DFT results

crystal & space group & system & functional & remark & result \\
\hline
Ta3Ge2Si4 & C2 & neutral Ge-on-Si antisite (next to 2 Ge, 7 Si and 5 Ta), 27-atom cell & DFT-r2SCAN & - & density of states within about 0.4 eV of the Fermi energy 0.294 states/eV per atom \\
ZrTaB$_{2}$ & No. 166 & - & DFT-r2SCAN & - & density of states within about 0.4 eV of the Fermi energy 0.325 states/eV per atom \\
TiSSe & P3m1 & neutral Ti vacancy, 27-atom cell & r2SCAN+rVV10 & - & density of states within about 0.4 eV of the Fermi energy 0.299 states/eV per atom \\
bcc indium metal & - & - & RPBE & doubtful: the k-mesh, or the interpolation on it, may be too coarse & density of states within about 0.4 eV of the Fermi energy 0.559 states/eV per atom \\
TiRu$_{2}$NbO$_{8}$ & No. 35 & neutral Ru vacancy (V$_{Ru}$) (site 2 of 2), 24-atom cell & DFT-PBEsol & - & density of states within about 0.4 eV of the Fermi energy 0.496 states/eV per atom \\
hP12-tungsten diboride & No. 194 & - & WC & - & density of states within about 0.4 eV of the Fermi energy 0.274 states/eV per atom \\
Ba$_{2}$MgInGe$_{2}$ & No. 25 & - & revPBE+D3(BJ) & - & density of states within about 0.4 eV of the Fermi energy 0.464 states/eV per atom \\
NbSiC2 & P63mc & As substituting for C (next to 3 Nb and 1 Si), 1 in 16 & DFT-PBE & - & density of states within about 0.4 eV of the Fermi energy 0.393 states/eV per atom \\
Hf$_{2}$Au & No. 139 & vanadium replacing Hf, under -0.75% of biaxial strain in the (001) plane, 1 in 18 & DFT-PBEsol & - & density of states within about 0.4 eV of the Fermi energy 0.567 states/eV per atom \\
GeSi$_{2}$C$_{2}$Sn & No. 156 & Ga replacing Ge (Ga$_{Ge}$), 11.1% Ga & DFT (LDA) & - & density of states within about 0.4 eV of the Fermi energy 0.123 states/eV per atom \\
VTaO4 & Cmmm & neutral V-on-Ta antisite, 24-atom cell & revTPSS & - & density of states within about 0.4 eV of the Fermi energy 0.405 states/eV per atom; spin polarization around the Fermi energy 99.91 %; total spin magnetic moment of the cell 8 μ_B; maximum site-projected spin moment 1.665 μ_B \\
CV$_{2}$ & No. 164 & neutral interstitial O atom (O$_{i}$), 27-atom cell & DFT-r2SCAN & - & density of states within about 0.4 eV of the Fermi energy 0.507 states/eV per atom \\
YB$_{2}$C$_{2}$ & No. 127 & neutral B vacancy (V$_{B}$), 40-atom cell & DFT-PBEsol & - & density of states within about 0.4 eV of the Fermi energy 0.154 states/eV per atom \\
TaWS$_{2}$Se$_{2}$ & No. 156 & Sb replacing Se (Sb$_{Se}$) (next to 3 W), 1 in 8 & rVV10 & - & density of states within about 0.4 eV of the Fermi energy 0.596 states/eV per atom \\
NiZn & No. 12 & - & DFT-PBE & - & density of states within about 0.4 eV of the Fermi energy 0.383 states/eV per atom; unscreened plasma energy averaged over polarisation directions 6.157 eV; product of resistivity and electron mean free path, averaged over directions 10.05 10⁻¹⁶ Ω m² \\
HfZr4C2N3 & Cm & P substituting for C (next to 2 Hf and 4 Zr), 1 in 6 & PW91 & - & density of states within about 0.4 eV of the Fermi energy 0.269 states/eV per atom \\